First-principles data

Formula	System	Method	Result
gaseous IrCl(CO)2	-	ωB97X-D3(BJ)	magnitude of the dipole moment 1.59 D
gaseous SbH2Br	-	PBE0-D3(BJ)	total dipole moment 2.20 D; highest occupied molecular orbital (HOMO) energy -7.52 eV; calculated energy difference between the LUMO and the HOMO 5.57 eV; zero-point vibrational correction 37.1 kJ mol⁻¹; S°_298 290 J/(mol K); harmonic ν̃ of the most intense IR band 1955 cm^-1
gaseous SCl	name: sulfur monochloride	ωB97M-V without VV10//ωB97X-D3(BJ)	permanent electric dipole moment 0.03 D
gaseous W(C4H6F3O)4O (C4H6F3O has SMILES CC(C)([O-])C(F)(F)F)	from the crystal with space group C2/c, 2 formula units per primitive cell	rev-vdW-DF2	dipole moment magnitude 0.71 D; minimum harmonic wave number 8 cm^-1; mean W-O bond length 1.878 Å
gaseous Hf2(C6H18N4Si)2(NMe2)4 (C6H18N4Si has SMILES CN(C)[Si]([N-2])(N(C)C)N(C)C)	from the crystal with space group P21/c, 2 formula units per primitive cell	rev-vdW-DF2	dipole moment magnitude 0.00 D; minimum harmonic wave number 14 cm^-1; mean Hf-N bond length 2.163 Å; mean bridged Hf-Hf distance 3.182 Å
gaseous VCp2	name: bis(cyclopentadienyl)vanadium	ωB97M-V without VV10//ωB97X-D3(BJ)	permanent electric dipole moment 0.00 D
gaseous Ru(Si(OH)3)2(C6H6)	-	ωB97X-D3(BJ)	magnitude of the dipole moment 1.91 D
gaseous CH3CHO	-	PBE0-D3(BJ)	dipole moment (magnitude) 2.86 D; highest occupied molecular orbital energy -7.52 eV; calculated ε_LUMO − ε_HOMO 6.77 eV; vibrational energy at 0 K 145.8 kJ mol⁻¹; absolute entropy at 298 K and standard pressure 262 J/(mol K)
gaseous AlH(NEt2)	name: (diethylamido)hydridoaluminium	ωB97M-V without VV10//ωB97X-D3(BJ)	permanent electric dipole moment 1.31 D
gaseous Hf(NMe2)3(NEt2)	-	PBE0-D3(BJ)	total dipole moment 0.28 D; highest occupied molecular orbital (HOMO) energy -5.66 eV; calculated energy difference between the LUMO and the HOMO 5.39 eV; zero-point vibrational correction 1002.5 kJ mol⁻¹; S°_298 676 J/(mol K); harmonic ν̃ of the most intense IR band 2961 cm^-1
gaseous i-C4H10	name: isobutane	ωB97M-V without VV10//ωB97X-D3(BJ)	permanent electric dipole moment 0.14 D; rotationally averaged electronic polarisability in the static limit 8.01 Å^3
gaseous IrHF2	-	PBE0-D3(BJ)	total dipole moment 0.31 D; highest occupied molecular orbital (HOMO) energy -7.79 eV; calculated energy difference between the LUMO and the HOMO 3.51 eV; zero-point vibrational correction 28.8 kJ mol⁻¹; S°_298 296 J/(mol K); harmonic ν̃ of the most intense IR band 713 cm^-1